Calculated properties

At the DFT (LDA) level, TlInAs2P4Se12 (P1) (remark: doubtful: it includes the strain energy of another functional's geometry) shows an alloy formation enthalpy from the P21 parent compounds TlAsP2Se6 and InAsP2Se6 of 0.475 meV/atom.
At the DFT (PBEsol) level, HfZr2In intermetallic (P4/mmm, no. 123) shows a mean atomic volume of 21.2 Å3/atom.
According to DFT (LDA), the (010) surface of Y6CSe3S2 (C2/m) (11.6 Å film) (remark: doubtful: it includes the strain energy of another functional's geometry) has a surface energy σ of 1.15 J/m².
According to optB86b-vdW, Sn(Rh) in a sheet of RhSbS3 (1 in every 8 substituted) (remark: doubtful: it includes the strain energy of another functional's geometry) has a substitutional energy of 0.29 eV.
According to DFT (PBEsol), La substituting for Ca in CaInAlF6 (P312) (1 in 6) has a substitutional energy of 1.50 eV.
At the WC level, V(Pb) (q = 0) in strontium lead telluride Sr3PbTe4 (P4/mmm, no. 123) (32-site supercell) shows a computed maximum gap around the Fermi energy of 1.306 eV and a computed energy gap between occupied and unoccupied states of 0.000 eV.
According to DFT (LDA), Se(Br) (site 1 of 2) in thallium rhenium bromide Tl2ReBr6 (C2/m, no. 12) (1 in every 24 substituted) (remark: not the ground state; doubtful: the moment doesn't fit the electron count, so bands are partly filled on this k-mesh) has a cell spin magnetic moment of 9.921 μ_B and a maximum site-projected spin moment of 2.097 μ_B.
According to optB88-vdW, Mo(Fe) (next to 3 Co and 9 Ni) in Fe4Co3Ni9 intermetallic (R-3m, no. 166) (doped with 25% molybdenum) has a near-Fermi-level density of states (DOS, window half-width ≈ 0.4 eV) of 0.955 states/eV per atom, a DOS spin polarization near E_F of -34.07 %, a cell spin magnetic moment of 15.91 μ_B and a maximum site-projected spin moment of 2.894 μ_B.
Experiment gives undoped GaCuS2 (chalcopyrite, I-42d) a band gap of 2.43 eV (300 K). According to DFT (PBEsol), Li(Cu) in chalcopyrite GaCuS2 (I-42d, no. 122) (1 in every 10 substituted) has a computed maximum gap around the Fermi energy of 0.923 eV and a computed energy gap between occupied and unoccupied states of 0.923 eV.
At the GAM level, the scandium indium telluride ScIn2Te4 (C2/m, no. 12) shows a near-Fermi-level density of states (DOS, window half-width ≈ 0.4 eV) of 0.473 states/eV per atom.
According to EAM (force field), the (10-10) surface of Ta2Fe3Co (P63/mmc) (12.2 Å film) has a surface energy σ of 2.52 J/m².
According to DFT (r2SCAN), Au substituting for Li in LiNbO2 (P63/mmc) (1 in 8) has a substitutional energy of 7.12 eV.